| compound | symmetry | case | theory | remark | mean electron effective mass [m_e] |
|---|---|---|---|---|---|
| AlGa5In2N8 | P3m1, trigonal | - | PBE | - | 0.12 |
| MgO6V2 | C2/m, monoclinic | at 2.5 gigapascals | PBE | doubtful | 2.41 |
| MoSe4W | - | 2D sheet, uniaxial strain ε_xx = +2.25%, x ∥ shortest lattice vector | PBE | - | 0.42 |
| Bi2Ge2SeTe4 | Cm, monoclinic | - | GLLB-SC | doubtful: the k-points may have missed a band edge, or a crossing of bands | 0.15 |
| AlO3Sc | R-3c, rhombohedral | at 5 gigapascals | PBEsol | - | 2.06 |
| In4SeS3 | P1 | +0.75% biaxial strain in the (001) plane | PBEsol+D3 | - | 0.28 |
| Cu3La2O6Y | C2/m, monoclinic | - | PBE+U | - | 0.76 |
| Al5InSb6 | Pmm2, orthorhombic | - | PBE | doubtful | 0.16 |
| elpasolite AgCl6Cs2Sb | - | under +5.4% shear between [110] and [001] | BLYP | doubtful | 0.37 |
| Sn2GeSiO8 | Pm | +1.5% biaxial strain in the (001) plane | r2SCAN+rVV10 | - | 0.23 |
| MgSe | P6_3mc, hexagonal | under +1.2% shear between [11-20] and [1-100] | PBE | - | 0.19 |
| ScGa2AlS6 | R3 | - | LDA | - | 0.37 |